At the DFT (LDA) level, Si<sub>3</sub>C<sub>2</sub>Ge (P6<sub>3</sub>mc) (remark: doubtful: it includes the strain energy of another functional's geometry) shows a formation energy of 0.18 eV/atom.
According to PW91, RuAg (P4/mmm) has a formation energy of 0.64 eV/atom.
According to SevenNet-l3i5 (machine-learned potential), Sc<sub>2</sub>O<sub>2</sub>Te (I4/mmm) has a formation energy of -2.74 eV/atom.
According to SevenNet-l3i5 (machine-learned potential), ZnSnO<sub>3</sub> (R32) has a formation energy of -1.50 eV/atom.